Task: estimate the DFT (PBEsol) result for InSnGaTe₃ [Fmm2].
Answer: density of states within about 0.4 eV of the Fermi energy 0.422 states/eV per atom